DFT results

r2SCAN predicts that Ti<sub>4</sub>ZnAl<sub>11</sub> [P4mm] has a reflectivity (450 nm) of 51 %, a reflectivity (550 nm) of 57 %, a reflectivity (633 nm) of 57 % and a reflectivity (650 nm) of 57 %.
r2SCAN gives BaAgCd<sub>2</sub> [Cmcm] a reflectivity (450 nm) of 59 %, a reflectivity (550 nm) of 55 %, a reflectivity (633 nm) of 57 % and a reflectivity (650 nm) of 57 %.
r2SCAN predicts that BaAu<sub>2</sub>GaAl [I-4m2] has a reflectivity (450 nm) of 58 %, a reflectivity (550 nm) of 66 %, a reflectivity (633 nm) of 67 % and a reflectivity (650 nm) of 66 %.
r2SCAN gives Sc<sub>2</sub>TiZn [P4/mmm] a reflectivity (450 nm) of 44 %, a reflectivity (550 nm) of 49 %, a reflectivity (633 nm) of 51 % and a reflectivity (650 nm) of 51 %.
r2SCAN gives PdCu<sub>3</sub>Au<sub>3</sub> [R-3] a reflectivity (450 nm) of 52 %, a reflectivity (550 nm) of 59 %, a reflectivity (633 nm) of 63 % and a reflectivity (650 nm) of 63 %.
r2SCAN predicts that La<sub>2</sub>Zn<sub>5</sub>Al<sub>3</sub> [P-4m2] has a reflectivity (450 nm) of 58 %, a reflectivity (550 nm) of 60 %, a reflectivity (633 nm) of 57 % and a reflectivity (650 nm) of 57 %.
r2SCAN gives Zr<sub>3</sub>AlO [Cmcm] a reflectivity (450 nm) of 48 %, a reflectivity (550 nm) of 50 %, a reflectivity (633 nm) of 49 % and a reflectivity (650 nm) of 49 %.
r2SCAN predicts that Ca<sub>2</sub>PdGa<sub>6</sub> [P-3m1] has a reflectivity (450 nm) of 58 %, a reflectivity (550 nm) of 67 %, a reflectivity (633 nm) of 68 % and a reflectivity (650 nm) of 69 %.